a-InGaO (In:Ga = 2:1), O atom (bonded to 3 In and 1 Ga; 2.61 Å from the defect) at interstitial H (charge -1; as a hydroxyl; nearest metals Ga at 2.5 Å, In at 2.5 Å, In at 2.9 Å, In at 2.9 Å and Ga at 2.9 Å) by r²SCAN (remark: such values missed their lab check; a learned potential made the glass; metals trap two of the electrons, and in HSE06 such forms are almost never as stable as charge +1; includes a lasting rearrangement of the glass) -> ¹⁷O quadrupole coupling C_Q (eQV_zz/h) -2.18 MHz, asymmetry η_Q of the quadrupole coupling tensor 0.55
wurtzite GaN, Ca_Ga-S_N, net spin 1 μB at charge +1 and 0 μB at charge 0 by r²SCAN (remark: one charge would lose its carrier to a band; such barriers missed their lab check, and real ones can be far lower) -> E_b,p (classical, CC diagram, q = 0 before capture) 0.09 eV
thermal ALD of NiSi on Ni/Si-terminated NiSi(010) (axes b < a < c) from Ni(tmeda)Cl2, then SiHCl3, then H2, doses: 10 Pa for 2 s then 100 Pa for 10 s then 100 Pa for 10 s, with 5 s purges, tmeda: tetramethylethylenediamine by a mean-field microkinetic model on optB88-vdW//rev-vdW-DF2 (worse than guessing on published processes) (remark: this model missed its lab check; growth from the precursor alone may be false; the model has no sink for the precursor's carbon, so any that stays limits growth; some by-products' volatility is assumed; saturation is unsure, as dense layers rebuild the surface; no growth of NiSi; that may be false, as this functional puts deposition too far uphill) -> net number of Ni atoms deposited per unit area per cycle at 100 °C 0.00 atoms/nm², net number of Si atoms deposited per unit area per cycle at 100 °C 0.00 atoms/nm²
Si-doped zinc-blende Zn0.67Mg0.33O (4.17% of cation sites) with 4.17% compensating cation vacancies, stress-free, one quasi-random Zn28Mg16Si2O48 cell by HSE06 on r2SCAN+rVV10 geometries (remark: not checked against measurements) -> ΔE vs. wurtzite (B4) 46.3 meV per formula unit
reactant complex of the gas-phase ligand exchange Cu(dmap)2 + BCl3 → Cu(dmap)Cl + BCl2OCH(CH2N(CH3)2)(CH3), doublet; dmap: 1-dimethylamino-2-propoxide by ωB97X-D3(BJ) -> d(Cu–O) for the bond broken by the reaction 2.05 angstrom, Mayer bond index of the Cu-O bond that the reaction cleaves 0.76, d(B–Cl) for the bond broken by the reaction 1.90 angstrom, Mayer bond index of the B-Cl bond that the reaction cleaves 0.97, Cu-Cl internuclear distance for the bond formed in going from reactants to products 2.70 angstrom, MBO of the Cu–Cl bond that forms in the reaction 0.24
alpha-quartz SiO2, F_O-Va_O, net spin 0 μB at charge +3 and 1 μB at charge +2, in a metastable form at charge +3 by HISS (remark: one charge is never the lowest (negative U); the pair isn't bound at some charges; an unsure charge correction; one vibration describes it poorly; such values missed their lab check) -> Huang-Rhys parameter for charge state +3, from the relaxed geometry of charge state +2 82, accepting-mode phonon energy ħΩ for charge state +3, along the +3/+2 configuration coordinate 28 meV, Huang-Rhys parameter for charge state +2, from the relaxed geometry of charge state +3 80, accepting-mode phonon energy ħΩ for charge state +2, along the +3/+2 configuration coordinate 41 meV
symmetrically dimerized bare diamond(100)(2×1) surface, O atom (in OH; bonded to H, and to C of the surface) of reacted H2O (split into OH (on C) and H (on C)), coverage 0.99 per nm² by PBEsol ΔSCF on r2SCAN+rVV10 geometries (remark: not checked against measurements; other products may be lower) -> O 1s binding energy shift relative to O bonded to 2 H in gas-phase H2O -1.78 eV
CuAl2 (I4/mcm), randomly placed Hf atoms on Al sites, 11.9 per 100 lattice sites, or 18% of the Al sites, atoms at rest, averaged over directions by PBEsol + Kubo-Greenwood -> residual electrical resistivity 97.5 μΩ-cm, residual resistivity per unit defect concentration 8.2 μΩ cm per % of sites
a-InZnO (In:Zn = 1:5), O atom (bonded to 1 In and 2 Zn; to 1 In and 3 Zn without the defect; 3.32 Å from the defect) at interstitial H (charge -1; as a hydroxyl; nearest metals Zn at 2.0 Å, Zn at 2.3 Å, Zn at 2.5 Å, Zn at 2.5 Å and Zn at 2.8 Å) by r²SCAN (remark: such values missed their lab check; a learned potential made the glass; it may ionize in a larger cell; metals trap two of the electrons, and in HSE06 such forms are almost never as stable as charge +1) -> ¹⁷O quadrupole coupling C_Q (eQV_zz/h) 3.98 MHz, asymmetry η_Q of the quadrupole coupling tensor 0.35
an extra Pd atom in amorphous WN, relaxed from the largest voids, mean over sites by r²SCAN (remark: this method missed its lab check; a learned potential made the glass; an estimate, as the glass settled further at some sites; the glass settled further at some sites; other atoms move most in some hops; single hops understate the barrier to diffusion) -> E_sol at the TS of the minimum-barrier hop (vs. bulk Pd) 2.41 eV
amorphous CaMgSi2O6, reaction Ca-O + HF → Ca-F + H-O of one molecule with one Ca-O bond, at one 2.43 Å bond picked as typical, with the attacked Ca bonded to 7 O, and the leaving O to 1 Si and 3 Ca at angles of 105°, 110° and 117° to the bond by r2SCAN+rVV10 (remark: barely checked against measurements; a learned potential made the glass; other bonds change too; probably about 0.2 eV too low, to judge by coupled cluster on molecules; the search is unsure in glasses with a metal) -> energy of the activated complex relative to the free gas and the bare glass 0.06 eV, E_TS − E(lowest state of the molecule beside the bond) 0.80 eV
the first intermediate in the aqueous cleavage of the Ge-Ge bond of Ge(OH)F2-GeH3 (a cluster model of germanium) by HF2⁻, 3 further explicit waters, etchant at 1 mol/L, associative path; at this point: adduct by B3LYP-D4/C-PCM -> Ge–Ge distance to the leaving group 2.438 angstrom